When an α-In2Se3-type Al2Se3 bilayer with AbBcA BaCcB stacking and the fourfold-coordinated cations of both layers away from the interface (atomic planes listed from the bottom, A/B/C for anions and a/b/c for cations) is calculated with rev-vdW-DF2 (remark: not checked against measurements; sensitive to the choice of valence shells), the interlayer spacing between the facing atomic planes is 3.224 Å.

When the reaction O-AlMeCl* + H2O → O-AlCl(OH)* + CH4 (co-reactant's ligand exchange; following O-H* + AlMe2Cl → O-AlMeCl* + CH4; the grafted Al is bonded to two O and one OH of the surface) on (001) surface of monoclinic ZrO2, hydroxylated with 7.5 bridging OH per nm² (simulation box cross-sectional area: 1.07 nm2) is calculated with RPBE//r²SCAN+rVV10 (remark: not checked against measurements), the adsorption energy before reaction (negative if bound) is -0.32 eV, the reaction energy (from the separated reactants to the separated products) is -1.50 eV, the reaction energy (from the separated reactants to the separated products, at the best site found) is -1.89 eV, the reaction energy (from the separated reactants to the adsorbed products, before desorption) is -1.34 eV and the desorption energy of the gaseous product is -0.16 eV.

When Cd on Ga's site next to a vacancy of N in wurtzite GaN in P63mc (charge +1, spin 1/2, about Cs symmetry, nucleus: N with 4 Ga at 1.90 to 1.97 Å, 3.65 Å from the atom with the most spin, mean of 2 alike) is calculated with hybrid DFT (HSE06) (remark: this charge is never the stable one), the principal ¹⁴N hyperfine value (smallest in size) is 2.74 MHz, the principal ¹⁴N hyperfine value (middle in size) is 2.78 MHz, the principal ¹⁴N hyperfine value (largest in size) is 7.60 MHz and the core-polarization part of the isotropic ¹⁴N hyperfine coupling is -1.48 MHz.

We ran rev-vdW-DF2 on RuH2(PF3)4/RuAl(110) with mixed Al/Ru termination (remark: a pose with a barely broken bond is lower; some starts fell apart, so it may be short-lived) and found that its shortest bond from adsorbate Ru to surface Ru is 3.06 Å, its shortest bond from adsorbate H to surface Ru is 1.79 Å, its longest Ru-P bond length within the adsorbate is 2.26 Å, its longest F-P bond length within the adsorbate is 1.58 Å and its longest Ru-H bond length within the adsorbate is 1.89 Å.

We ran r²SCAN with a full core hole on an O atom (neighbours In at 2.15 Å (which has 5 O), In at 2.23 Å (5 O), In at 2.27 Å (6 O), In at 2.27 Å (6 O)) in amorphous indium gallium zinc oxide with an atomic ratio of In:Ga:Zn = 2:1:1 (quenched structure 7, no defects, broadening of 1 eV, energy axis shifted so the ZnO peak matches experiment) (remark: not checked against measurements; a learned potential made the glass) and found that its peak cross-section of the O K-edge absorption (1st of 3 peaks) is 1.14 Mb, its peak cross-section of the O K-edge absorption (2nd of 3 peaks) is 0.77 Mb and its peak cross-section of the O K-edge absorption (3rd of 3 peaks) is 0.70 Mb.

When a 6-atom gold nucleus on the clean InP(110) surface is calculated with r²SCAN+rVV10 (remark: this method missed its lab check; reactions weren't searched for, so a lower one may exist), the energy of a form that breaks surface bonds, relative to the lowest intact form is -0.92 eV.

When a Ga atom (bonded to 4 O; 2.57 Å from the defect) at interstitial H (charge -1; as a hydroxyl; nearest metals In at 2.4 Å, Zn at 2.4 Å, In at 2.5 Å, Ga at 2.6 Å and In at 3.1 Å) in amorphous In-Ga-Zn oxide (In:Ga:Zn = 3:2:1) is calculated with HSE06 on r²SCAN geometries (remark: such values missed their lab check; a learned potential made the glass; metals trap two of the electrons, and in HSE06 such forms are almost never as stable as charge +1), the quadrupole coupling C_Q of ⁷¹Ga is 14.1 MHz.

We ran DFT (r2SCAN) on an O atom (bonded to 3 In; 3.91 Å from the defect) at an O vacancy holding one H (charge -1; as H on metal; the missing O was bonded to 2 In and 2 Zn; nearest metals Zn at 1.7 Å, In at 2.2 Å, Zn at 2.3 Å, In at 2.6 Å and Zn at 3.7 Å) in amorphous indium gallium zinc oxide with an atomic ratio of In:Ga:Zn = 3:1:1 (remark: such values missed their lab check; a learned potential made the glass; it may ionize in a larger cell; metals trap two of the electrons, and in HSE06 such forms are almost never as stable as charge +1) and found that its quadrupole coupling C_Q of ¹⁷O is 4.31 MHz and its field-gradient asymmetry η is 0.48.

We ran HSE06 at r²SCAN's lattice on C on O's site next to N on O's site in α-Al2O3 in R-3c (charge 0, C1 symmetry) and found that its bond length N-C (at the defect) is 1.538 Å.

When the dissociation of adsorbed CHCHCCHCH2CHC into adsorbed CCHCH2CHCCHC and H on Pt(111) is calculated with RPBE//rev-vdW-DF2, the activation barrier from the adsorbed reactant is 0.96 eV.

When heavily doped AlAs (F-43m) with 3.12% substitution of Al by Cd ([Cd] = 6.8×10²⁰ cm⁻³) (neutral dopants in a periodic supercell, undoped r2SCAN lattice parameters, without SOC) is calculated with HSE06 on r²SCAN geometries (remark: not checked against measurements; the mass is rough, as the band is strongly mixed), the band velocity relative to the undoped band's (corrected for the array's band folding, at the Fermi surface) is 0.98.

When the etch step *Al + *OH + HCl(g) → *Al-Cl + H2O(g) (HCl turning OH into H2O) on (0001) surface of AlN with 3/4 of the first-layer aluminum atoms bonded to OH and 1/4 to H2O (simulation box with 1.00 nm² in-plane area) is calculated with rev-vdW-DF2//r²SCAN+rVV10 (remark: not checked against measurements; a higher saddle may lie on the way; other bonds change too; the polar slab has an unscreened field; the saddle covers only a later part of the step; the saddle covers only part of the step; the saddle may be that of another motion; the surface is metastable, as it has a lower form), the reverse barrier (from the adsorbed products) is 0.13 eV.